Q: What does PBE0-D3(BJ)//ωB97X-D3(BJ) give for the gas-phase ion-pair formation e⁻ + WCl5(NMe3) → WCl5⁻ + NMe3⁺ + e⁻ (remark: not checked against measurements)?
A: The thermodynamic threshold (T = 0 K) is 5.30 eV.